tetragonal SnMg$_2$SiN$_4$ (I-4), (100) surface, thickness t = 7.1 Å | PET-OMat-S (machine-learned potential) | specific surface energy 2.65 J/m^2
Pd (Fm-3m), (111) surface, 8.9 Å film | EAM (force field) | specific surface energy 1.22 J/m^2; vs experiment: Pd (fcc, Fm-3m): mean surface energy = 2.1 J/m²
trigonal AlGaP$_2$ (P3m1), (11-20) surface, thickness t = 7.6 Å | DFT (PBE) (remark: doubtful: it includes the strain energy of another functional's geometry) | specific surface energy 0.74 J/m^2
TlTaS3 (Pnma), (010) surface, 3.5 Å film | DFT (PBEsol) | specific surface energy 0.31 J/m^2